First-principles data

Cs2Mn3Se4 [Ibam], neutral Mn vacancy (site 1 of 2), 36-atom cell, from the pure elements by TM (remark: not the ground state; doubtful: it includes the strain energy of another functional's geometry) => defect formation energy 2.86 eV
Sr2Ir3AgGa4 [P-4m2, no. 115], neutral iridium monovacancy (4-fold site), periodic cell with 30 atoms by r2SCAN+D3(BJ) => density of states within about 0.4 eV of the Fermi level 0.486 states/eV per atom
Sc2Pd2Ge [C2/c, no. 15], (110) surface plane, 9.5 Å thin film by HSE06 => density of states within about 0.2 eV of the Fermi level 0.442 states/eV per atom
FeCo6Ge [P-6m2], neutral H interstitial, 24-atom cell, from the pure elements by PET-OMat-S (machine-learned potential) => defect formation energy -0.06 eV
ZrTi3Ge3Si5 [P2, no. 3], indium-for-germanium substitution (next to 2 Ge, 3 Si, 3 Ti and 2 Zr), 1 out of 9 by r2SCAN => lattice constant a 4.963 Å, lattice constant b 8.559 Å, lattice constant c 5.049 Å, mean distance from the doped site to its 10 nearest neighbours 2.842 Å, change in volume per atom 1.545 %
PtSnNb2S8, neutral platinum antisite on the niobium site (site 2 of 2) in a sheet, periodic cell with 36 atoms by r2SCAN => density of states within about 0.4 eV of the Fermi level 0.243 states/eV per atom
CaCu8Zn4 [C2/m, no. 12], mercury-for-zinc substitution, 1 out of 8 by r2SCAN+SOC (remark: doubtful: it includes the strain energy of another functional's geometry) => substitution energy 0.68 eV
Fe8Sn [I4/mmm, no. 139] by HSE06 => net moment 2.45 μB/atom
Sr3In4Ga2 [C2/m, no. 12], (010) surface plane, 4.9 Å thin film by r2SCAN+SOC => work function 3.26 eV
GdPdIn [P-62m, no. 189], (10-10) surface plane, 19.7 Å thin film by r2SCAN => density of states within about 0.2 eV of the Fermi level 0.627 states/eV per atom, spin polarisation near the Fermi level 8.22 %, largest spin moment on one atom 7.292 μB
Pb8Sn2S5Te5 [P1, no. 1] by PBEsol => calculated widest gap near the Fermi level 0.444 eV, calculated gap between filled and empty levels 0.444 eV
MnPtCuAl, film, in (110) orientation,, ca. 11 Å thick, outermost aluminum exchanged for indium by r2SCAN => density of states within about 0.2 eV of the Fermi level 0.416 states/eV per atom, spin polarisation near the Fermi level -15.49 %, largest spin moment on one atom 4.191 μB
MgLaZn2In [I-4m2, no. 119] by rev-vdW-DF2 => density of states within about 0.2 eV of the Fermi level 0.606 states/eV per atom
Ba2AuN [R-3m, no. 166], phosphorus-for-nitrogen substitution, 1 out of 13 by HSE06+SOC => calculated widest gap near the Fermi level 1.266 eV, calculated gap between filled and empty levels 1.266 eV
MoSi2-type Au2Al [I4/mmm], Sb substituting for Al, 1 in 9 by r2SCAN => density of states within about 0.4 eV of the Fermi level 0.255 states/eV per atom
Co2Ge3 [C2/c, no. 15] by HSE06 (remark: doubtful: it includes the strain energy of another functional's geometry) => energy of formation 0.07 eV/atom
LaRu2Sb2 [P4/nmm], neutral La vacancy, 30-atom cell by r2SCAN => density of states within about 0.4 eV of the Fermi level 0.608 states/eV per atom
SrCa3Zn2 [P4mm, no. 99] by rev-vdW-DF2 => density of states within about 0.4 eV of the Fermi level 0.849 states/eV per atom
Mg4AgIn5, film, in (110) orientation,, ca. 9 Å thick, outermost indium exchanged for cadmium by HSE06 => work function 3.91 eV
ScPd7Ga2 [I4/mmm, no. 139], (100) surface plane, 6.0 Å thin film by vdW-DF => work function 4.34 eV
Bi4Si3O12 [I-43d], Cu substituting for Si, 1 in 6 by r2SCAN+rVV10 => net spin moment of the cell 1 μB, largest spin moment on one atom 0.127 μB
Sc4Te3Se3 [C2] by PBEsol (remark: doubtful) => mean electron mass 0.73 m_e
B1 ZrC, boron-for-carbon substitution, 1 out of 16 by r2SCAN => substitution energy 1.30 eV
LiUN2 [I41/amd, no. 141], yttrium-for-uranium substitution, 12.5% Y-doped by optB88-vdW => density of states within about 0.4 eV of the Fermi level 0.789 states/eV per atom, spin polarisation near the Fermi level 53.17 %, net spin moment of the cell 5 μB, largest spin moment on one atom 0.952 μB